1. Ge2SeTe, ultrathin sheet, uniaxial Δa/a0 = -1.5%, with a the shortest lattice vector: HSE12s (remark: doubtful) EA 3.40 eV
2. FeMg5S6 (C2/m, #12): DFT-r2SCAN E_f -1.45 eV per atom
3. In3CdZn2Sr3Ba3 (Imm2, #44): DFT-HSE06 calculated VBM–CBM gap 0.00 eV
4. Rh2Ni6La4SiGe7 (I-42m, #121): DFT-PBEsol DOS within ~0.4 eV of EF 0.609 states/eV per atom, Voigt–Reuss–Hill shear modulus 52.40 GPa, aggregate Young's modulus Y (VRH) 138.7 GPa, elastic stiffness constant C11 166.1 GPa, elastic stiffness constant C12 112.8 GPa, elastic stiffness constant C13 109.5 GPa
5. WMoZrO8 (Cm, #8), +0.75% axial strain in the [010] direction: SevenNet-0 (machine-learned potential) volume per atom 18.1 Å³/atom
6. Fe2Co2Pt4Ni5 (Cm): DFT-r2SCAN E_f -0.13 eV per atom
7. Tl3ZnAsSe4 (P1, #1), (001) biaxial strain, ε = -0.5%: DFT-PBEsol (remark: doubtful: the gap is so narrow that the bands may be crossed or inverted) calculated smallest direct gap 0.124 eV
8. C5H5BrNO4Re (P-1, #2): CAM-B3LYP calculated VBM–CBM gap 7.22 eV
9. PbLa2I2 (R-3m, #166), (001) biaxial strain, ε = +0.5%: HSE06+D3 cell length a 4.677 Å, cell length c 32.58 Å, D_calc 5.964 g/cc, mean NN distance 3.268 Å, d_min(La–first shell) 3.236 Å, longest La bond length in the first coordination shell 3.318 Å
10. ZrVCN (P4mm, #99): PET-OMat-S (machine-learned potential) lowest zone-centre optic mode frequency (negative when imaginary) -37.13 cm^-1
11. PtSn2S3Se3 (P3m1, #156), at 4.5 GPa: rev-vdW-DF2 volume per atom 20.7 Å³/atom
12. Ga3Ni4In (R-3m, #166), +4.5% axial strain in the [11-20] direction: MS1 DOS within ~0.2 eV of EF 0.424 states/eV per atom
13. Ga4Zn2ZrHf (I4/mmm, #139), +1% equibiaxial strain in (110), other strain components zero: BLYP DOS within ~0.2 eV of EF 0.288 states/eV per atom
14. Bi4Pb4Se5Te5 (Pm, #6), (001) biaxial strain, ε = +0.8%: rev-vdW-DF2 strain energy 0.743 meV atom⁻¹, average in-plane stress (σxx + σyy)/2 (tensile > 0) 0.524 GPa
15. AlAgGeS4 (I-4, #82), +2% axial strain in the [001] direction: DFT-PBEsol volume per atom 22.0 Å³/atom
16. Ru2VO6 (Cmmm): DFT-PBEsol volume per atom 10.0 Å³/atom
17. Zr3Co8In (P3m1), spins ferromagnetic: DFT-r2SCAN magnetic moment per atom 0.88 μB per atom
18. PtZn2Si (P63/mmc): PET-OMat-S (machine-learned potential) volume per atom 15.5 Å³/atom
19. Cu2Pd3Mg (P-3m1, #164), (10-10) biaxial strain, ε = +3%: DFT (LDA) volume per atom 13.6 Å³/atom
20. BaSr2CaS4 (Cmmm), -1% biaxial strain in the (001) plane: DFT-PBEsol (remark: doubtful) electron effective mass m* 0.41 m₀
21. Nb5Se4 (I4/m, #87), +1.5% axial strain in the [100] direction: DFT-r2SCAN DOS within ~0.2 eV of EF 0.500 states/eV per atom, strain energy 1.015 meV atom⁻¹, tension-positive uniaxial stress 1.249 GPa
22. GaZnAgSe3 (Cm, #8), +1% axial strain in the [010] direction: DFT-r2SCAN strain energy 0.478 meV atom⁻¹, tension-positive uniaxial stress 0.624 GPa
23. PbTiMg2 (P4/mmm, #123): WC volume per atom 20.2 Å³/atom
24. Pt3YGe (P4mm, #99): DFT-PBEsol E_f -0.91 eV per atom
25. hexagonal cadmium(II) telluride: DFT (LDA) lowest zone-centre optic mode frequency (negative when imaginary) 25.53 cm^-1
26. C18H10F3NO6S4 (P-1, #2), at 3 GPa: HSE06+D3(BJ) (remark: doubtful: the cell isn't fully relaxed) calculated VBM–CBM gap 1.75 eV
27. AuFeY2 (P4/mmm, #123): WC (remark: doubtful) DOS within ~0.2 eV of EF 1.055 states/eV per atom, average vF 3.275 10⁵ m/s, largest single-site spin moment (m_max) 1.595 μ_B
28. TaLa2LiO6 (P21/c, #14): DD-RSH-CAM calculated VBM–CBM gap 6.90 eV
29. BaIr2Sn5 (Immm): DFT-r2SCAN DOS within ~0.2 eV of EF 0.373 states/eV per atom
30. SnZrSe4 (Imm2, #44): DFT-HSE06 calculated VBM–CBM gap 0.91 eV
31. Co3PdB2 (Fmm2, #42): SOGGA magnetic moment per atom 0.54 μB per atom
32. Ru2MoNb3 (P4/mmm, #123), -1.5% axial strain in the [001] direction: MS0 volume per atom 15.9 Å³/atom